[r²SCAN shifted to the HSE06 gap with spin–orbit coupling] Cs3BiV2O8 (space group P-3m1): absorption threshold for vertical transitions at α = 1 μm⁻¹ = 4.25 eV, calculated absorption onset relative to the band gap = 0.03 eV, absorption threshold for vertical transitions at α = 10 μm⁻¹ = 4.25 eV, absorption coefficient at 589 nm from direct transitions = 0.00 per μm, ideal solar conversion efficiency of a 0.5 micron thick PV cell without phonon-assisted absorption = 0.0 %
[r²SCAN+rVV10 shifted to the HSE06 gap] NH4Al(BH4)4 (space group Fddd): absorption threshold for vertical transitions at α = 1 μm⁻¹ = 8.30 eV, calculated absorption onset relative to the band gap = 0.29 eV, absorption threshold for vertical transitions at α = 10 μm⁻¹ = 8.50 eV, absorption coefficient at 589 nm from direct transitions = 0.00 per μm, ideal solar conversion efficiency of a 0.5 micron thick PV cell without phonon-assisted absorption = 0.0 %
[r²SCAN shifted to the HSE06 gap] Ba3SrCl4F4 (space group P4mm): absorption threshold for vertical transitions at α = 1 μm⁻¹ = 7.56 eV, calculated absorption onset relative to the band gap = 0.80 eV, absorption threshold for vertical transitions at α = 10 μm⁻¹ = 8.02 eV, absorption coefficient at 589 nm from direct transitions = 0.00 per μm, ideal solar conversion efficiency of a 0.5 micron thick PV cell without phonon-assisted absorption = 0.0 %
[r²SCAN+rVV10 shifted to the HSE06 gap] BaCaI4 (space group P2/m): absorption threshold for vertical transitions at α = 1 μm⁻¹ = 4.82 eV, calculated absorption onset relative to the band gap = 0.61 eV, absorption threshold for vertical transitions at α = 10 μm⁻¹ = 5.10 eV, absorption coefficient at 589 nm from direct transitions = 0.00 per μm, ideal solar conversion efficiency of a 0.5 micron thick PV cell without phonon-assisted absorption = 0.0 %
[r²SCAN shifted to the HSE06 gap] ErOF (space group R-3m) (remark: 4f levels left out): absorption threshold for vertical transitions at α = 1 μm⁻¹ = 6.88 eV, calculated absorption onset relative to the band gap = 0.01 eV, absorption threshold for vertical transitions at α = 10 μm⁻¹ = 7.91 eV, absorption coefficient at 589 nm from direct transitions = 0.00 per μm, ideal solar conversion efficiency of a 0.5 micron thick PV cell without phonon-assisted absorption = 0.0 %
[r²SCAN+U shifted to the HSE06 gap] Ba2PrUO6 (space group I4/m) (remark: 4f levels left out): absorption threshold for vertical transitions at α = 1 μm⁻¹ = 5.45 eV, calculated absorption onset relative to the band gap = 1.56 eV, absorption threshold for vertical transitions at α = 10 μm⁻¹ = 5.73 eV, absorption coefficient at 589 nm from direct transitions = 0.00 per μm, ideal solar conversion efficiency of a 0.5 micron thick PV cell without phonon-assisted absorption = 0.0 %
[r²SCAN+rVV10 shifted to the HSE06 gap] C12H13N3O (space group P-1): absorption threshold for vertical transitions at α = 1 μm⁻¹ = 3.97 eV, calculated absorption onset relative to the band gap = 0.04 eV, absorption threshold for vertical transitions at α = 10 μm⁻¹ = 4.18 eV, absorption coefficient at 589 nm from direct transitions = 0.00 per μm, ideal solar conversion efficiency of a 0.5 micron thick PV cell without phonon-assisted absorption = 0.0 %
[r²SCAN shifted to the HSE06 gap] Y3InS6 (space group Cmc21): absorption threshold for vertical transitions at α = 1 μm⁻¹ = 3.34 eV, calculated absorption onset relative to the band gap = 0.31 eV, absorption threshold for vertical transitions at α = 10 μm⁻¹ = 3.86 eV, absorption coefficient at 589 nm from direct transitions = 0.00 per μm, ideal solar conversion efficiency of a 0.5 micron thick PV cell without phonon-assisted absorption = 2.0 %
[r²SCAN shifted to the HSE06 gap] GdCuW2O8 (space group P-1): absorption threshold for vertical transitions at α = 1 μm⁻¹ = 2.79 eV, calculated absorption onset relative to the band gap = 0.05 eV, absorption threshold for vertical transitions at α = 10 μm⁻¹ = 2.95 eV, absorption coefficient at 589 nm from direct transitions = 0.00 per μm, ideal solar conversion efficiency of a 0.5 micron thick PV cell without phonon-assisted absorption = 7.0 %
[r²SCAN shifted to the HSE06 gap] Sr3ZrTi2O9 (space group P-3m1): absorption threshold for vertical transitions at α = 1 μm⁻¹ = 4.11 eV, calculated absorption onset relative to the band gap = 0.39 eV, absorption threshold for vertical transitions at α = 10 μm⁻¹ = 4.43 eV, absorption coefficient at 589 nm from direct transitions = 0.00 per μm, ideal solar conversion efficiency of a 0.5 micron thick PV cell without phonon-assisted absorption = 0.0 %
[r²SCAN shifted to the HSE06 gap] BeS (space group P42/mnm): absorption threshold for vertical transitions at α = 1 μm⁻¹ = 5.71 eV, calculated absorption onset relative to the band gap = 1.42 eV, absorption threshold for vertical transitions at α = 10 μm⁻¹ = 6.44 eV, absorption coefficient at 589 nm from direct transitions = 0.00 per μm, ideal solar conversion efficiency of a 0.5 micron thick PV cell without phonon-assisted absorption = 0.0 %
[r²SCAN shifted to the HSE06 gap] SrVSeO6 (space group P-31c): absorption threshold for vertical transitions at α = 1 μm⁻¹ = 2.99 eV, calculated absorption onset relative to the band gap = 0.04 eV, absorption threshold for vertical transitions at α = 10 μm⁻¹ = 3.06 eV, absorption coefficient at 589 nm from direct transitions = 0.00 per μm, ideal solar conversion efficiency of a 0.5 micron thick PV cell without phonon-assisted absorption = 4.6 %